Simulation summary

compound & system & functional & result \\
\hline
otherwise H-passivated 4H-SiC(0001) surface with bilayer-high steps & reaction SiCl4(g) → SiCl3* + Cl* (dissociative adsorption; SiCl3 goes to the C atom and Cl to the Si atom) at an atom of a step's edge and the lower terrace's nearest (bare C and bare Si), 2.62 nm² surface cell & r2SCAN+rVV10 & d(Si–C) at the TS (bond formed) 3.31 angstrom; d(Cl–Si) at the TS (bond formed) 2.37 angstrom; transition-state interatomic distance of the Si–Cl bond broken in the reaction 2.18 angstrom; lower bound on the imaginary frequency of the transition state 100 cm-1 \\
2×1-reconstructed Si(100) with both atoms of each dimer terminated by one H apiece & reaction Si-H* + Hf(MeCp)2Me(OMe) → Si-Me* + HfH(MeCp)2(OMe) (Hf(MeCp)2Me(OMe) = methoxo(methyl)bis(methylcyclopentadienyl)hafnium), 1.18 nm² supercell & r2SCAN+rVV10 & d$_{TS}$(Si–C) of the bond formed in the reaction 2.37 angstrom; d$_{TS}$(Hf–H) of the bond formed in the reaction 2.10 angstrom; Si–H separation at the saddle point for the bond that breaks 1.56 angstrom; lower bound on the imaginary frequency of the transition state 144 cm-1 \\
α-cristobalite SiO2(101) with 4.9 single silanols per nm² & etch step (*O)3SiF + CF2(g) → (*O)2SiF-CF2-*O (CF2 inserting into the Si-O back bond), 1.63 nm² cell & r2SCAN+rVV10 & Si-C distance at the transition state (a bond that the reaction forms) 1.95 Å; O-C distance at the transition state (a bond that the reaction forms) 1.75 Å; silicon–oxygen separation in the transition state for the bond that breaks 1.77 angstrom \\